{"formula": "β-Si3N4", "case": "substitutional P on the N site, N site, CN = 3 (Si), d_avg = 1.74 Å, M = 0 μB (q = 0), 1 μB (q = -1)", "xc": "HISS", "remark": "one charge is never the lowest (negative U); this method missed its lab check", "(0/1−) defect level above the top of the valence band [eV]": 5.90, "(0/1−) defect level below the bottom of the conduction band [eV]": 0.72}
{"formula": "Rh adatom on bare WC(0001), W-terminated", "xc": "rev-vdW-DF2", "remark": "the same calculation in r2SCAN+rVV10 missed its lab check on metal adatoms", "atomic adsorption energy with respect to the isolated atom (negative means binding) [eV]": -6.314}
{"formula": "gas-phase dissociative electron attachment e⁻ + TaEtCl3 → TaEtCl2 + Cl⁻", "xc": "PBE0-D3(BJ)//ωB97X-D3(BJ)", "remark": "not checked against measurements; a ground state's spin is unsure", "thermochemical threshold Eth(0 K) [eV]": 1.14}
{"formula": "wurtzite-type ZnO with magnesium substituted on 66.7% of the cation sites", "case": "(0001) film, +1% biaxial strain, Mg32Zn16O48 SQS cell, homogeneous polarization switching via the h-BN-like structure", "xc": "HSE06 on r²SCAN+rVV10 geometries", "calculated electronic band gap (at the transition state) [eV]": 4.25}
{"formula": "the gas-phase abstraction SiH2Cl2 + SiH3 → SiH2Cl + SiH3Cl", "xc": "ωB97X-D3(BJ)", "bond length r(Si–Cl) (reactant 1, reacting bond) [Å]": 2.04, "MBO(Si–Cl) for the reacting bond in the first reactant": 1.18, "Si Hirshfeld charge (first reactant) [e]": 0.35}
{"formula": "amorphous phase of In-Ga-Zn-O with 1:3:2 cation stoichiometry", "case": "Ga atom (neighbours O at 1.84, 1.85 and 1.88 Å; H at 1.54 Å; nearest metal Ga at 3.02 Å; 1.54 Å from the defect) at interstitial H (charge -1; as H on metal; nearest metals Ga at 1.5 Å, Zn at 2.5 Å, In at 2.5 Å, Ga at 3.0 Å and Zn at 3.4 Å)", "xc": "r2SCAN meta-GGA", "remark": "not checked against measurements; a learned potential made the glass; usually not the lowest form at this charge; without the cell's charged background, about 0.2 eV higher per unit of positive charge; with the core hole its sign may differ", "initial-state chemical shift of the Ga 1s binding energy from its mean in the defect-free film [eV]": -0.61, "ΔEB(Ga 1s, initial state) with respect to the same site in the defect-free cell [eV]": -0.61}
{"formula": "cubic In2O3", "case": "S in an interstitial position, at the energy minimum of the migration path", "xc": "DFT (PBEsol)", "remark": "a rival form or path lies close; not checked against measurements", "minimum principal component of the elastic dipole tensor, charge state +2, Fermi level at the valence band maximum (positive for expansion) [eV]": 13.4, "middle of the three eigenvalues of the elastic dipole P, charge state q = +2, Fermi level pinned at the VBM, P > 0 for expansion [eV]": 21.5, "most positive principal value of the elastic dipole tensor for charge state +2, Fermi level pinned at the VBM (positive for an expansive defect) [eV]": 26.4}
{"formula": "amorphous In-Ga-O with In:Ga = 1:1", "case": "O atom (neighbours In at 2.19 Å (which has 4 O), In at 2.20 Å (5 O), In at 2.21 Å (6 O), In at 2.24 Å (5 O); 2.76 Å from the defect) at an O vacancy (charge 0; the missing O was bonded to 2 In and 1 Ga; nearest metals Ga at 1.7 Å, In at 1.9 Å, In at 2.0 Å, Ga at 3.7 Å and In at 3.7 Å)", "xc": "LAK ΔSCF on r²SCAN geometries", "remark": "not checked against measurements; a learned potential made the glass; the structure isn't a minimum in HSE06", "O 1s XPS binding energy shift vs. the mean over O atoms in the defect-free film [eV]": -0.21}
{"formula": "gas-phase reaction Fe(C6H6)(chd) → Fe(C6H6) + chd", "case": "chd: 1,3-cyclohexadiene", "xc": "ωB97M(2)//PBE0-D3(BJ)", "remark": "not checked against measurements; the functionals disagree widely; far from the other functionals", "DH_298 (bond dissociation enthalpy) [kJ mol⁻¹]": 419.3}
{"formula": "monoclinic ZrO2", "case": "oxygen divacancy, charge +1, spin 1/2, on the O site with 4 Zr at a mean 2.21 Å and the O site with 3 Zr at a mean 2.09 Å, about C1 symmetry, nucleus: O with 3 Zr at 2.06 to 2.12 Å, 3.63 Å from the atom with the most spin", "xc": "PBEsol on HSE06 geometries", "Fermi contact hyperfine coupling a_iso of ¹⁷O [MHz]": -5.87, "electron–nuclear dipolar coupling constant T for ¹⁷O (A∥ = A_iso + 2T) [MHz]": -2.39, "eQV_zz/h at the ¹⁷O nucleus [MHz]": 0.79, "net spin within the atom's Voronoi cell [electrons]": 0.037}
{"formula": "amorphous phase of In-Ga-Zn-O with 1:2:1 cation stoichiometry", "case": "O atom (neighbours Ga at 1.85 Å (which has 4 O), Ga at 1.99 Å (5 O), In at 2.24 Å (6 O), In at 2.47 Å (6 O); 2.54 Å from the defect) at an O vacancy (charge +2; the missing O was bonded to 1 In and 2 Ga; nearest metals Ga at 2.1 Å, In at 2.4 Å, Ga at 2.5 Å, Ga at 3.2 Å and Ga at 3.4 Å), broadened by 1 eV, energy scale aligned to the experimental peak of ZnO", "xc": "r²SCAN with a full core hole", "remark": "not checked against measurements; a learned potential made the glass", "peak absorption cross section at the oxygen K edge (1st peak out of 2) [Mb]": 1.17, "σ_peak (O K-edge, 2nd of 2 peaks) [Mb]": 0.74}
{"formula": "α-cristobalite SiO2(101) slab bearing 4.9 single silanols (≡Si-OH) per square nanometer of surface", "case": "band of the O-H stretch of OH bonded to Hf and Si (one mode per cell) at the reacting site after the step O-HfCl3* + H2O → O-HfCl2(OH)* + HCl (earlier: HfCl4 binds at O-H and loses Cl as HCl), simulation cell of 1.6 nm²", "xc": "r²SCAN+rVV10", "remark": "not checked against measurements; the product may have lower forms", "surface-normal component of the infrared intensity per cell [km/mol]": 6.1}
{"formula": "one Sb-for-Si substitution 3.1 Å deep in C54-type TiSi2(111) with Si termination", "case": "axes chosen so that a < b < c", "xc": "rev-vdW-DF2", "remark": "this method missed its lab check on pure metals; the clean surface is partly reconstructed", "substitution energy of Sb for Si (Sb referenced to gas-phase SbH3 minus 3/2 H2, Si to solid Si) [eV]": -0.33, "E_segr from a like site at 4.4 Å depth to this site (negative if exothermic) [eV]": -0.05}
{"formula": "zinc-blende Si0.5Ge0.5", "case": "F in an interstitial position next to a Ge vacancy, chemically ordered alloy, total spin moment of 2 μ_B in the -1 charge state and 1 μ_B in the -2 charge state", "xc": "r2SCAN meta-GGA", "remark": "the spin is unsure; one charge would lose its carrier to a band; such energies were too low in their lab check", "E_abs for electron photoemission to the conduction band from q = -2 (vertical) [eV]": 0.10, "vertical photoluminescence energy for hole capture at charge -2 [eV]": 0.68}
{"formula": "initially bare InP(110), after adsorbing 10.9 Cl per nm²", "case": "1.47 nm² cell", "xc": "r²SCAN+rVV10", "remark": "a rebuilt layer, which a real surface needn't reach", "mean Bader charge on the unmodified surface, lifted In bonded to 2 added Cl [e]": 0.87, "average Bader atomic charge after the modification, for lifted surface In bonded to 2 of the added Cl [e]": 0.80}
{"formula": "MgGa2", "sg": "Pbam, no. 55", "case": "r²SCAN geometry, c < a < b setting", "xc": "PBEsol + Boltzmann transport with a constant relaxation time", "remark": "the same calculation in r2SCAN missed its lab check on Hall coefficients for a constant mean free path; so anisotropic that a polycrystal's value can lie far from the mean", "weak-field ordinary Hall coefficient at 295 K with the magnetic field along the a axis [×10⁻¹⁰ m³/C]": 1.65, "low-field ordinary Hall constant at 295 K for a field applied along the b direction (positive if hole-like) [×10⁻¹⁰ m³/C]": -1.09, "low-field ordinary Hall coefficient RH at 295 K for B ∥ c [×10⁻¹⁰ m³/C]": 5.97, "ordinary Hall coefficient R0 in the weak-field limit at 295 K, averaged over directions (negative for electron-like carriers) [×10⁻¹⁰ m³/C]": 2.18}
{"formula": "reaction Al(CH3CH(CH2)CH3)3(g) + CoCp(CO)2(g) → CoAl(s) + CpH(g) + CH3CH(CH3)CH3(g) + 2 CH3C(CH2)CH3(g) + 2 CO(g)", "xc": "ωB97M-V with measured sublimation enthalpies and rev-vdW-DF2's formation energy of the solid", "remark": "this method missed its lab check", "enthalpy of reaction at 298 K [eV]": -0.52}
{"formula": "Ga(C3H7NO2)(OH)(H2O)4²⁺ (aq)", "case": "octahedral, singlet, ligand bound by 1 carboxyl O, protonated at amine N; ligand, in any protonation state: β-alaninate", "xc": "ωB97M-V/SMD//B3LYP-D4 with 12 explicit outer waters", "total charge on the outer waters from IAO population analysis [e]": 0.51}
{"formula": "hydroxylated α-Al2O3(0001) surface with 15.3 bridging OH groups per nm²", "case": "surface O atom (bonded to H and 2 Al, and to Ga of the adsorbate; donating 2 H bonds to O; level with the adsorbate-free surface's top heavy atom) beside intact adsorbed GaF3, at a coverage of 0.73/nm²", "xc": "r²SCAN ΔSCF on r²SCAN+rVV10 geometries", "remark": "its lab check passed, but had no case like this", "EB(O 1s) (adsorbate-free surface E_vac = 0, calibrated to one experimental line) [eV]": 537.01, "XPS chemical shift of O 1s from the substrate component [eV]": 2.77, "initial-state part of BE(O 1s) − BE(substrate O 1s) [eV]": 2.31, "relaxation contribution to the O 1s chemical shift with respect to the substrate peak [eV]": 0.46}
{"formula": "Al(CH3)2Cl + CH3 → Al(CH2)(CH3)Cl + CH4 (abstraction, gas phase)", "xc": "r²SCAN-D4//ωB97X-D3(BJ)", "remark": "the same calculation in ωB97M-V missed its lab check on activation energies", "enthalpy of activation at 298 K (doublet pathway, from separated reactants) [kJ mol⁻¹]": 30.9}
{"formula": "gas-phase ion-pair formation e⁻ + Hf(iPr)Cl3 → HfCl3⁻ + iPr⁺ + e⁻", "xc": "PBE0-D3(BJ)//ωB97X-D3(BJ)", "remark": "not checked against measurements", "thermochemical threshold Eth(0 K) [eV]": 9.10}
{"formula": "NiBi3", "sg": "Pnma, no. 62", "case": "after r2SCAN structural relaxation, unit cell with b < a < c", "xc": "r²SCAN + Boltzmann transport with a constant mean free path", "remark": "this method missed its lab check; without dispersion, so weakly bound layers or chains may lie too far apart; so anisotropic that a polycrystal's value can lie far from the mean", "apparent Hall density at T = 295 K based on the magnitude of the average RH [×10²² cm⁻³]": 1.51, "295 K Hall mobility per nm of MFP [cm2/V·s]": 1.78}
{"formula": "Nb", "case": "Cu–vacancy pair moving on the Nb sublattice, path: the lowest for long-range travel", "xc": "RPBE", "remark": "an unconfirmed saddle", "migration barrier [eV]": 0.86}
{"formula": "gas-phase dissociative electron attachment e⁻ + GaCl2(NEt2) → GaCl(NEt2) + Cl⁻", "xc": "B2GP-PLYP-D3(BJ)//ωB97X-D3(BJ)", "remark": "not checked against measurements", "thermochemical threshold Eth(0 K) [eV]": 0.82}